Computed values

rev-vdW-DF2//r²SCAN+rVV10 predicts that AlMe2(OiPr) adsorbed on bare AlN(10-10) (coverage 0.59 per nm², intact) (remark: not checked against measurements; counts from the monomer, though the vapour can be largely dimers; at best metastable, as a reacted form is lower in r2SCAN+rVV10) has an adsorption energy, negative when adsorption is favourable of -3.72 eV.
r²SCAN+rVV10//rev-vdW-DF2 gives adsorbed O₂ on the Si termination of C49-TiSi₂(021) (indexed with a < c < b) (remark: the same calculation in rev-vdW-DF2 missed its lab check; some starts fell apart, so it may be short-lived) a surface binding energy of the adsorbate, E_b (negative if bound) of -2.74 eV and an E_form using H₂O gas and H₂ gas as references of 2.23 eV.
rev-vdW-DF2//r²SCAN+rVV10 gives NH3 adsorbed on fluorinated monoclinic ZrO2(-111), with 18.0 F per nm² (coverage 0.75 per nm², intact) (remark: not checked against measurements; the surface is metastable, as it has a lower form; a bond of the surface opens) an adsorption energy, negative when adsorption is favourable of -1.20 eV.
optB88-vdW//rev-vdW-DF2 predicts that Ru(C6H6)(chd) adsorbed on Ru(10-15) (chd: 1,3-cyclohexadiene) (remark: the same calculation in rev-vdW-DF2 missed its lab check; some starts fell apart, so it may be short-lived) has a surface binding energy of the adsorbate, E_b (negative if bound) of -3.79 eV and a formation energy relative to Ru(s), CH₄(g) and H₂(g) of 9.94 eV.
r²SCAN+rVV10 predicts that OH adsorbed on hydroxylated monoclinic HfO2(001), with 7.6 bridging OH per nm² (associative (non-dissociative) adsorption at 0.95 nm⁻²) (remark: not checked against measurements) has an adsorption energy, negative when adsorption is favourable of -1.53 eV.
ωB97M-V//r²SCAN+rVV10 gives Si2Cl6 adsorbed on bare anatase TiO2(101) (coverage 0.86 per nm², intact) (remark: not checked against measurements; at best metastable, as a reacted form is lower in r2SCAN+rVV10) an adsorption energy, negative when adsorption is favourable of -0.95 eV.
ωB97M-V//r²SCAN+rVV10 gives O2 adsorbed on α-cristobalite SiO2(101) with 4.9 Si-CH3 per nm² (coverage 0.61 per nm², intact) (remark: not checked against measurements; at best metastable, as a reacted form is lower in r2SCAN+rVV10) an adsorption energy, negative when adsorption is favourable of -0.12 eV.
RPBE//rev-vdW-DF2 gives cyclo[C(CH2CH3)(SiI3)CHCHCHCH] adsorbed on Ni/Si-terminated NiSi(111) (remark: the same calculation in rev-vdW-DF2 missed its lab check) a surface binding energy of the adsorbate, E_b (negative if bound) of -0.12 eV and a formation energy relative to CH₄(g), SiH₄(g), HI(g) and H₂(g) of 6.45 eV.
rev-vdW-DF2 gives Al(N(CH₃)₂)F₂ on the Al/Rh-terminated RhAl(110) surface (remark: this method missed its lab check) a surface binding energy of the adsorbate, E_b (negative if bound) of -2.42 eV and a formation energy referenced to solid Al and gas-phase CH₄, NH₃, HF and H₂ of -3.41 eV.
RPA@PBEsol//r²SCAN+rVV10 predicts that AlMe2Cl adsorbed on Si(111), with one OH on each top Si atom (associative (non-dissociative) adsorption at 0.87 nm⁻²) (remark: not checked against measurements; an idealized termination; counts from the monomer, though the vapour can be largely dimers) has an adsorption energy, negative when adsorption is favourable of -1.31 eV.
RPA@PBEsol//r²SCAN+rVV10 gives AlCl3 adsorbed on graphite(0001) (associative (non-dissociative) adsorption at 0.77 nm⁻²) (remark: not checked against measurements; counts from the monomer, though the vapour can be largely dimers) an adsorption energy, negative when adsorption is favourable of -0.46 eV.
RPBE//rev-vdW-DF2 predicts that SiF₂ on the (110) surface of molybdenum precovered with 14.3 silicon atoms per nm² (supercell area of 1.12 nm²) (remark: the same calculation in rev-vdW-DF2 missed its lab check on clean surfaces) has a surface binding energy of the adsorbate, E_b (negative if bound) of -1.21 eV and an adsorption energy penalty vs. the clean surface (positive = weaker binding) of 0.71 eV.
rev-vdW-DF2//r²SCAN+rVV10 predicts that atomic H adsorbed on bare tetragonal SrTiO3(001), SrO-ended (coverage of 0.83 nm⁻²) (remark: not checked against measurements; a self-trapped state could be lower; the gap nearly closes, so it's sensitive to the cell and method; the real surface's reconstruction is left out; a bond of the surface opens) has an adsorption energy, negative when adsorption is favourable of -2.36 eV and a ΔE_ads relative to ½ H₂(g) of 0.07 eV.
r²SCAN+rVV10 gives adsorbed CO on bare Pd(111) (associative (non-dissociative) adsorption at 0.95 nm⁻²) (remark: this method missed its lab check) an adsorption energy, negative when adsorption is favourable of -2.35 eV.
RPBE-D3//r²SCAN+rVV10 predicts that SiMe3(OMe) adsorbed on fluorinated α-Al2O3(0001), with 15.3 bridging F per nm² (associative (non-dissociative) adsorption at 0.73 nm⁻²) (remark: not checked against measurements) has an adsorption energy, negative when adsorption is favourable of -0.42 eV.
rev-vdW-DF2 predicts that bromine atom bound to the bare iridium(111) surface (coverage of 0.98 nm⁻²) (remark: the same calculation in r2SCAN+rVV10 missed its lab check) has an adsorption energy, negative when adsorption is favourable of -3.00 eV and a ΔE_ads relative to ½ Br₂(g) of -1.76 eV.